Computed values

[DD-PBE0 on HSE06 geometries] monoclinic hafnia, Y substitutional on Hf neighboring a Sn substitutional on Hf, charge 0, spin 1/2, about C1 symmetry, nucleus: Hf with 7 O at 2.03 to 2.20 Å, 2.2 Å from the atom with the most spin (remark: the isotropic part lacks core polarization): isotropic ¹⁷⁷Hf hyperfine coupling a = -9.98 MHz, axial ¹⁷⁷Hf hyperfine coupling b (A∥ = a + 2b) = -0.49 MHz